{"formula": "a-InGaZnO₄ obtained at a quenching rate of 270 K ps⁻¹", "case": "In atom (neighbours O at 2.09, 2.12, 2.20, 2.20, 2.27 and 2.29 Å; nearest metal Ga at 3.05 Å; 3.47 Å from the defect) at an O vacancy holding one H (charge 0; as H on metal; the missing O was bonded to 1 In, 1 Ga and 2 Zn; nearest metals Ga at 1.9 Å, Zn at 2.4 Å, Zn at 2.5 Å, In at 2.9 Å and Ga at 3.4 Å)", "xc": "r2SCAN", "remark": "a learned potential made the glass; this form is never the stable one in HSE06", "net s spin on the atom (in its PAW sphere) [electrons]": 0.003, "net p spin on the atom (in its PAW sphere) [electrons]": 0.003, "net d spin on the atom (in its PAW sphere) [electrons]": 0.001}
{"formula": "amorphous SiO2 with 4.1 OH per nm²", "case": "reaction O-H* + Ru(EtCp)(NC4H4) → O-Ru(EtCp)* + pyrrole (Ru(EtCp)(NC4H4) = (ethylcyclopentadienyl)(pyrrolyl)ruthenium) at a full inhibitor layer of acetic acid (bound by AcOH + OH* → C2H3O2* + H2O; 3.4 per nm²), 1.45 nm² cell", "xc": "ωB97M-V//r2SCAN+rVV10", "remark": "not checked against measurements; from a constrained structure, not a true saddle; one patch of a glass that a learned potential made; the slab has a lower form", "transition-state energy (relative to the separated reactants) [eV]": 1.75, "activation barrier (from the adsorbed state) [eV]": 2.61, "shift of the transition-state energy by the inhibitor (inhibited less uninhibited surface, each at its best site) [eV]": 2.08}